DFT results

## the reactant complex of the gas-phase protolysis MoH2(EtCp)2 + HI → MoH(EtCp)2I + H2, singlet
ωB97X-D3(BJ) results
H-H distance (bond that the reaction forms): 1.62 Å
H-H Mayer bond order (bond that the reaction forms): 0.06